DFT results

* YCrO4(110) slab (I4_1/amd), 10.0 Å thick: BLYP work function 4.48 eV
* InSbTe2 (R-3m), (10-10) surface, 5.1 Å film: PBEsol surface energy 0.33 J/m2
* Mn4Fe2PtNi3 (P4mm): PBEsol elastic constant C13 193.1 GPa, elastic constant C33 226.8 GPa, elastic constant C44 138.3 GPa, largest spin moment on one atom 3.125 μB, Poisson's ratio (Hill average) 0.367
* Co2Cu2In2BiSb (Pm): LDA volume 16.4 Å³/atom
* CaMnCl6 (C2), sheet, 1-layer-thick film: LDA net moment 0.38 μB/atom
* Zr3Pd2Zn7 (C2/m), neutral Zr vacancy (15-fold site), cell size N_atoms = 36: r²SCAN density of states within about 0.4 eV of the Fermi level 0.668 states/eV per atom
* Hf5Co4Zn (P4/mmm): r²SCAN (remark: doubtful) elastic constant C44 83.46 GPa, Poisson's ratio (Hill average) 0.270, longitudinal speed of sound in a polycrystal 4.523 km/s, transverse speed of sound in a polycrystal 2.540 km/s, elastic Debye temperature 332.1 K
* Ca2Bi2TeSe3Br2 (Cm): r²SCAN mean distance from Se to its 4 nearest neighbours 2.937 Å, mean distance from Te to its 4 nearest neighbours 3.096 Å